Task: estimate the vdW-DF-cx result for Zr substituting for Y in LaYO3 in P3m1 (1 in 6).
Answer: net spin moment of the cell 1 μB and largest spin moment on one atom 0.302 μB

Task: estimate the PBEsol result for molybdenum tetraboride in Immm.
Answer: volume 8.4 Å³/atom

Q: What does TPSS give for TiBe in Imma (remark: doubtful: it includes the strain energy of another functional's geometry)?
A: The energy of mixing from Be and Ti in the P63/mmc structure is -84.90 meV/atom.

Task: estimate the PBE result for the In3PAsSb (010) surface in Imm2 (6.5 Å slab).
Answer: electron affinity 4.55 eV

Q: What does PET-MAD-S 1.6 (machine-learned potential) give for the ordered ScTa0.5Nb0.5N2 (11-20) surface in P-6m2 (4.6 Å slab)?
A: The surface energy is 3.09 J/m2.

Task: estimate the PBEsol result for an In_Pb center in Ag5Pb2O6 in P-31m (16.7% In-doped).
Answer: density of states within about 0.4 eV of the Fermi level 0.090 states/eV per atom

Q: What does PBEsol give for the (110) surface of Li4BaN2 in I41/amd (4.1 Å film)?
A: The work function is 2.86 eV.

Q: What does PBE give for ordered Hf0.5Ti0.5SiO4 in Cmmm?
A: The calculated widest gap near the Fermi level is 1.315 eV and the calculated gap between filled and empty levels is 1.315 eV.

Task: estimate the r²SCAN result for a neutral O vacancy (site 3 of 4) in BaSrTi2O6 in P4mm (30-atom cell) (remark: doubtful: the moment doesn't fit the electron count, so bands are partly filled on this k-mesh).
Answer: net spin moment of the cell 1.875 μB and largest spin moment on one atom 0.258 μB

Task: estimate the WC result for MnP-type nickel monosilicide (remark: doubtful: it includes the strain energy of another functional's geometry).
Answer: energy of formation -0.56 eV/atom
Experiment gives it a formation enthalpy of -89.6 kJ/mol (298 K).

Q: What does PBE give for a V_Sc[0] center (site 2 of 2) in ordered Sc0.4In0.4Al0.2N in Imm2 (30 atoms/cell) (remark: doubtful: the moment doesn't fit the electron count, so bands are partly filled on this k-mesh)?
A: The net spin moment of the cell is 2.728 μB and the largest spin moment on one atom is 0.390 μB.

Q: What does PET-MAD-S 1.6+D3(BJ) (machine-learned potential) give for an Al_As[0] center (next to 3 Al and 1 Ga) in Ga2AlPAs2 in P3m1 (24-atom supercell, referenced to the pure elements)?
A: The defect formation energy is 3.92 eV.

Q: What does PET-OMat-S+D3(BJ) (machine-learned potential) give for a neutral Se vacancy (site 1 of 2) in 4H-SnSe2 in P63mc (under -3% of biaxial strain in the (0001) plane, 24-atom cell, Se-rich)?
A: The defect formation energy is 1.38 eV.

Task: estimate the PBEsol result for Nb3VC2N2 in P3m1.
Answer: lattice constant a 2.937 Å and lattice constant c 11.17 Å

Task: estimate the PET-OMAD-S+D3(BJ) (machine-learned potential) result for Sc5AlN6 in C2/m.
Answer: volume 10.5 Å³/atom

Q: What does PBE give for the ordered Ga0.5Al0.5N (010) surface in Cm (6.3 Å slab)?
A: The mean distance to the nearest neighbour is 1.854 Å, the distance between the film's outermost nuclei is 4.844 Å and the shortest distance between two atoms is 1.797 Å.